amorphous In-Zn mixed oxide with a molar In-to-Zn ratio of 1:2, Zn atom (with a share of the trapped electrons; neighbours O at 1.87, 2.04 and 2.07 Å; nearest metal Zn at 2.41 Å; 1.91 Å from the defect) at an O vacancy with one H 2.9 Å away (charge -1; as H on metal; the missing O was bonded to 1 In and 3 Zn; the metals nearest to the vacant site are Zn at 1.5 Å, Zn at 1.6 Å, Zn at 1.9 Å, In at 2.7 Å and In at 2.9 Å); HSE06 on r2SCAN geometries (remark: such values missed their lab check; a learned potential made the glass; metals trap two of the electrons, and in HSE06 such forms are almost never as stable as charge +1); quadrupole coupling C_Q of ⁶⁷Zn: -25.5 MHz; field-gradient asymmetry η: 0.62
rutile germanium dioxide [P4_2/mnm, tetragonal], silicon–vacancy complex (Si_Ge–V_Ge), charge -3, spin 1/2, about C1 symmetry, nucleus: Si with 6 O at 1.76 to 1.81 Å, part of the defect, 1.8 Å from the atom with the most spin; PBEsol on HSE06 geometries; net spin on the atom (in its Voronoi cell): -0.007 electrons
monoclinic zirconia [P2_1/c, monoclinic], antimony substitutional on zirconium (Sb_Zr), M_tot = 0 μ_B at q = +1, M_tot = 1 μ_B at q = 0; HSE06 + one-dimensional multiphonon theory (remark: one charge is never the lowest (negative U); the host also self-traps holes; such values missed their lab check badly, and real capture can be far faster); direct multiphonon capture cross-section at 300 K (hole capture at charge 0): 1.5e-24 cm²; direct multiphonon capture cross-section at 450 K (hole capture at charge 0): 2.3e-23 cm²; direct multiphonon capture coefficient at 300 K (hole capture at charge 0): 9.7e-18 cm³/s
bare wurtzite ZnO(10-10), ordered monolayer of the sulfonic acid C4H10O3S (R-SO3H → RSO3* + H*, R = butyl, H* on a surface anion), 2.39 molecules per nm², 2 per cell; optB88-vdW on rev-vdW-DF2 geometries (remark: not checked against measurements); reaction energy per molecule (from the uncoated surface and the gas, negative if favourable): -3.27 eV
amorphous Ga-Zn mixed oxide with a molar Ga-to-Zn ratio of 5:1, O atom (bonded to 2 Ga and 1 Zn; 3.00 Å from the defect) at interstitial H (charge +1; as a hydroxyl; nearest metals Ga at 2.4 Å, Ga at 2.5 Å, Ga at 2.7 Å, Ga at 3.1 Å and Ga at 3.4 Å); HSE06 on r2SCAN geometries (remark: such values missed their lab check; a learned potential made the glass; includes a lasting rearrangement of the glass); quadrupole coupling C_Q of ¹⁷O: 4.77 MHz
the reaction BH3* → BH2* + H* on Mo(110) precovered with 2.3 acac per nm², 1.75 nm² cell, acac: acetylacetonate; RPBE//rev-vdW-DF2 (remark: the layer rearranges into a higher form than its reference, and a lower one may exist; the layer has a lower arrangement that the search missed; the barrier may be too high, as the path starts above the reactants' lowest state); reverse activation barrier from the separately adsorbed products: 0.31 eV
unsupported 6-cation-layer (100) slab cleaved from ferroelectric o-Hf0.5Zr0.5O2 (Pca21), c as polar axis, alternating Hf and Zr planes, 1×2 cell, no passivation, 2 Ga for Hf with 1 O vacancy per cell of 51 Å², dopants in the sub-surface cation layer at the face lower in vacuum level before doping; LDA on r2SCAN+rVV10 geometries (remark: the same calculation in r2SCAN+rVV10 missed its lab check; the doped film is only metastable; the doped film is only metastable with the dopants in the middle); segregation energy from the film's middle (negative if favorable): -0.578 eV per Ga
(La, W) co-doped anatase TiO2 (2 La_Ti + 1 W_Ti in 16 f.u.), most stable configuration found, fully relaxed cell, P1 symmetry, ideal anatase axes with a ≤ b; PBEsol on r2SCAN+rVV10 geometries (remark: this method missed its lab check); optical permittivity along a: 6.17; optical permittivity along b: 6.01; optical permittivity along c: 5.57
a shorted capacitor of polar (Pca21) Hf0.5Zr0.5O2 (111) between Rh(111) electrodes, 6 cation planes thick, ordered alloy, fcc Rh strained to fit the film, abrupt single-domain model, polarization counted from cubic fluorite, with 1/2 O removed and 1/2 F added for each outermost cation at its top interface; LDA on r2SCAN+rVV10 geometries (remark: not checked against measurements); difference between the polarities in the two interfaces' mean electron barrier (polarized up minus down): 0.05 eV; energy difference between the polarities (polarized up minus down): -0.01 J/m²
antipolar orthorhombic (Pbca) Hf0.5Zr0.5O2 with Lu on 6.25% of the cation sites and compensating vacancies on 1.56% of the O sites, clamped to the polar phase's (001) plane at +2% biaxial strain, in its own lowest orientation, one quasi-random Hf15Zr15Lu2O63 cell; r2SCAN+rVV10 (remark: not checked against measurements); shortest edge of the pseudocubic cell: 4.949 Å; middle edge of the pseudocubic cell: 5.152 Å; longest edge of the pseudocubic cell: 5.360 Å
gas-phase dissociative electron attachment e⁻ + YEt2(OH) → YEt2 + OH⁻; CCSD(T)//ωB97X-D3(BJ) (remark: not checked against measurements); thermochemical threshold energy at 0 K: 3.84 eV
In-Ga-Zn oxide (amorphous, 10:1:1 metal atomic ratio), O atom (bonded to 3 In and 1 Ga; 3.33 Å from the defect) at an O vacancy with one H 3.3 Å away (charge -1; as H on metal; the missing O was bonded to 2 Ga and 1 Zn; the metals nearest to the vacant site are Ga at 1.6 Å, In at 2.0 Å, Ga at 2.2 Å, Zn at 3.3 Å and In at 3.7 Å); r²SCAN (remark: such values missed their lab check; a learned potential made the glass; it may ionize in a larger cell; metals trap two of the electrons, and in HSE06 such forms are almost never as stable as charge +1; includes a lasting rearrangement of the glass); quadrupole coupling C_Q of ¹⁷O: -2.24 MHz; field-gradient asymmetry η: 0.46
NiSi(010) (clean surface, Pnma indexing, b = shortest axis), N atom (bonded to H and 2 Si, and to Si of the surface) of intact adsorbed SiMe3(NHSiMe3), coverage 0.44 × 10¹⁴ cm⁻²; RPBE ΔSCF on r2SCAN+rVV10 geometries (remark: its lab check passed, but had no case like this; the thin slab distorts; the surface is metastable, as it has a lower form; at best metastable, as a reacted form is lower); core-level N 1s binding energy (from the Fermi level, calibrated to one measured line): 399.45 eV
antipolar HfO2 (orthorhombic, Pbca, No. 61) with site occupancies of 3.12% Sc (cation) and 1.56% H (anion), σ = 0, single SQS configuration, Hf31ScO63H; GGA-PBEsol (remark: not checked against measurements); shortest edge of the pseudocubic cell: 4.990 Å; middle edge of the pseudocubic cell: 5.047 Å; longest edge of the pseudocubic cell: 5.213 Å
gaseous Hf(vinyl)(OMe)3, name: trimethoxo(vinyl)hafnium; binary-encounter-Bethe (BEB) theory on Hartree-Fock orbitals with an ωB97M-V threshold (remark: not checked against measurements); total electron-impact ionization cross section at 10 eV: 0.162 Å²; total electron-impact ionization cross section at 12 eV: 0.839 Å²
amorphous In-Ga mixed oxide with a molar In-to-Ga ratio of 1:2, In atom (with a share of the trapped electrons; neighbours O at 2.05, 2.16, 2.40 and 2.50 Å; nearest metal In at 2.78 Å; 4.28 Å from the defect) at interstitial H (charge -1; as a hydroxyl; nearest metals Ga at 2.4 Å, Ga at 2.6 Å, In at 2.6 Å, Ga at 2.7 Å and In at 3.0 Å); LAK on r2SCAN geometries (remark: such values missed their lab check, which had only other elements; a learned potential made the glass; metals trap two of the electrons, and in HSE06 such forms are almost never as stable as charge +1); quadrupole coupling C_Q of ¹¹⁵In: -489 MHz; field-gradient asymmetry η: 0.41